Computed values

intermetallic VMn2 (I4/mmm, no. 139) / SevenNet-0 (machine-learned potential) / formation enthalpy: -0.2 eV/atom
C2H9N4Se4P (Cc) / PBEsol+D3 (remark: doubtful: it includes the strain energy of another functional's geometry) / formation enthalpy: -0.3 eV/atom
C6H6O7 (P212121, no. 19), under 0.5 GPa / r2SCAN+D3(BJ) (remark: doubtful) / electron band mass: 5.44 m_e
manganese rhodium germanide Mn2Rh3Ge (P-3m1, no. 164) / SevenNet-0 (machine-learned potential) (remark: without LO-TO splitting) / highest phonon wavenumber at q = 0 (without LO–TO splitting): 229 1/cm
Mo5Al2C2N (R-3m, no. 166) / WC / density of states N(E) averaged over approximately EF ± 0.2 eV: 0.823 states/eV per atom
Ca2Fe2Pb2C (C2/m), -3% biaxial strain in the (001) plane / DFT (PBEsol) / average volume per atom: 19 Å^3/atom
MgCd3STe3 (R3m) / PET-OMat-S (machine-learned potential) / formation enthalpy: -0.6 eV/atom
NaMnSi2O6 (C2/c), spins ferromagnetic / DFT (r2SCAN) / magnetic moment: 0.4 μ_B/atom
barium cadmium titanium selenide BaCdTiSe4 (P21/m, no. 11) / SevenNet-0 (machine-learned potential) / formation enthalpy: -1.2 eV/atom
lanthanum manganese germanide LaMnGe (Pmmn, no. 59), spin spiral with a rotation angle of 90° / AM05 / average volume per atom: 21 Å^3/atom
ScGe3O6H3 (R3m) / GLLB-SC / electron band mass: 0.95 m_e
intermetallic Ag2AuCu5 (Imma, no. 74) / MACE-MPA-0 (machine-learned potential) / G_VRH: 37.75 GPa / Young's modulus (Voigt–Reuss–Hill average): 102.3 GPa / ω_max(Γ) of the simulation cell: 197.2 1/cm / E − E(Cmmm ordering): -7.308 meV per atom / isotropic Poisson ratio (VRH): 0.355 / longitudinal sound velocity vl (polycrystalline): 3.984 km/s
MgPb3S3Se (R3m, no. 160) / DFT (PBEsol) / bulk modulus: 62 GPa
hafnium tin platinum sulfide HfSnPt2S8 (P2/m, no. 10) / rVV10 / density of states N(E) averaged over approximately EF ± 0.4 eV: 0.200 states/eV per atom
Hf2CN (C2/m), at 4.5 GPa / DFT (PBEsol) / theoretical band gap Eg: 0.0 eV
intermetallic ScRuAl5 (P4/mmm, no. 123) / DFT (r2SCAN) / formation enthalpy: -0.6 eV/atom
nickel telluride Ni2Te (P63/mmc, no. 194) / SevenNet-l3i5 (machine-learned potential) / elastic constant C11: 162.5 GPa / elastic constant C12: 196.6 GPa / elastic constant C13: 95.09 GPa / elastic constant C33: 140.2 GPa / elastic constant C44: 37.13 GPa
AlPGeS (P3m1, no. 156) / HSE06+D3 / elastic constant C33: 24.33 GPa / elastic constant C44: 5.15 GPa / isotropic Poisson ratio (VRH): 0.246
intermetallic Zr6FeGaSn (P-6, no. 174), biaxially strained by -2% in the (0001) plane / DFT (PBEsol) / density of states N(E) averaged over approximately EF ± 0.2 eV: 1.190 states/eV per atom / strain energy Es: 7.517 meV per atom / ⟨σ∥⟩ (tension positive): -2.610 GPa
iridium tungsten oxide IrWO4 (I41md, no. 109), uniaxially strained by +0.8% along [100] / DFT (r2SCAN) / lattice constant c: 6.284 Å / theoretical density: 10.83 g/cm^3 / ⟨dNN⟩: 1.966 Å / shortest bond length from Ir to its first coordination sphere: 2.021 Å / longest center-to-vertex distance in the Ir coordination polyhedron: 2.078 Å / ⟨ε⊥⟩: -0.158 %
Cu3AuS2 (R32), +3% uniaxial strain along [0001] / hybrid DFT (HSE06) / theoretical band gap Eg: 1.8 eV
WTiSi3C5 (P3m1, no. 156) / hybrid DFT (HSE06) (remark: doubtful: it includes the strain energy of another functional's geometry) / formation enthalpy: 0.0 eV/atom
3R-gallium(II) selenide, ε = +2.4% along [1-100], all other strain components zero / HSE06+D3 / ⟨dNN⟩: 2.458 Å / shortest bond length from Se to its first coordination sphere: 2.465 Å / longest center-to-vertex distance in the Se coordination polyhedron: 2.482 Å
potassium gadolinium telluride KGdTe2 (R-3m, no. 166) / ωB97X / highest spin magnetic moment among all atomic sites: 6.861 μB